Simulation summary

InLa3 (space group P6_3/mmc, no. 194)
functional: PBE
smallest principal plasma frequency: 2.27 eV
largest plasma energy ħω_p along any direction: 3.15 eV
v_F (rms): 2.56 10⁵ m/s
ρλ product: 16.8 10⁻¹⁶ Ω m²
ρ × λ (best axis): 14.6 10⁻¹⁶ Ω m²
resistivity–mean free path product along the least favorable axis: 24.3 10⁻¹⁶ Ω m²

ordered Mg0.75Cd0.25 (space group P6_3/mmc, no. 194)
functional: r²SCAN
smallest principal plasma frequency: 5.65 eV
largest plasma energy ħω_p along any direction: 6.14 eV
v_F (rms): 9.87 10⁵ m/s
ρλ product: 14.3 10⁻¹⁶ Ω m²
ρ × λ (best axis): 13.9 10⁻¹⁶ Ω m²
resistivity–mean free path product along the least favorable axis: 15.3 10⁻¹⁶ Ω m²